DFT results

As1 Sc4 Se3 Te1 (P-1), P-1 order with 44% unlike pairs
functional: PET-OMAD-S (machine-learned potential)
speed of sound (shear waves, polycrystal): 2.828 km/s
Θ_D (elastic): 329.8 K

CdCN2 (cadmium cyanamide) (R-3m)
functional: TASK
calculated minimum direct band gap: 4.069 eV

Fe1 Hf1 In1 Rh1 (F-43m), on the lattice of HfFeRhAl
functional: r2SCAN-L
net spin moment: 0.00 μB per atom

Au1 C2 Cs1 (P4_2/mmc)
functional: TM
formation energy: 0.25 eV atom⁻¹

Ba2SrI6 (P-62m)
functional: vdW-DF-cx
calculated band gap: 2.96 eV

CrC (chromium monocarbide) (I4_1/amd), on the lattice of CrB
functional: DFT (r2SCAN)
remark: doubtful: a control may not isolate what it is meant to, or may not be quite as described
net spin moment: 0.91 μB per atom

Nb3 Se2 (I4/mmm), +3% biaxial strain in the (001) plane
functional: r2SCAN+D3(BJ)
density of states N(E) averaged over approximately E_F ± 0.2 eV: 0.452 states/eV per atom
energy relative to the unstrained structure: 37.56 meV atom⁻¹
mean in-plane stress σ_∥ (positive = tensile): 10.19 GPa

Rh4 Ru1 (R-3m), on the lattice of Rh4Ni
functional: DFT (PBEsol)
density of states N(E) averaged over approximately E_F ± 0.2 eV: 1.102 states/eV per atom

Hf2Mo (C2/m)
functional: DFT (LDA)
remark: doubtful: it includes the strain energy of another functional's geometry
formation energy: -0.08 eV atom⁻¹

Cu2 S2 Se2 Si1 Zn1 (Fmm2), at 8 GPa
functional: hybrid DFT (HSE06)
calculated minimum direct band gap: 2.367 eV

H1 I1 O1 Sr1 (P6_3mc)
functional: hybrid DFT (HSE06)
calculated minimum direct band gap: 4.593 eV
directionally averaged hole effective mass (harmonic mean): 0.847 mₑ

BaAlCuS3 (Cmcm)
functional: BLYP
CBM effective mass: 0.31 mₑ